Simulation summary

We ran HSE06 hybrid DFT on Mo5 Ni1 (Cmmm) and found that its average volume per atom is 15 A^3/atom.
We ran PET-MAD-S 1.6+D3(BJ) (machine-learned potential) on Cd1 Cs4 Mg1 Sn2 (C2/m) and found that its average volume per atom is 46 A^3/atom.
When L12 trinickel silicide (-1% biaxial strain in the (110) plane) is calculated with r2SCAN meta-GGA, the average volume per atom is 10 A^3/atom.
We ran r²SCAN+D3(BJ) on C2H3AuClN (P21/m) and found that its average volume per atom is 14 A^3/atom.
When Ba2 O6 Sc1 Sn1 (P4/mmm) (P4/mmm order with 33% unlike pairs) is calculated with r2SCAN meta-GGA, the average volume per atom is 14 A^3/atom.
We ran DFT (PBEsol) on Rh7 Sn3 (C2/m) (at 6 GPa) and found that its average volume per atom is 15 A^3/atom.
We ran r2SCAN meta-GGA on Ir1 Ta9 (C2/m) and found that its average volume per atom is 18 A^3/atom.
When Ag2 Ge1 O4 Sr1 (I222) is calculated with DFT (PBEsol), the average volume per atom is 14 A^3/atom.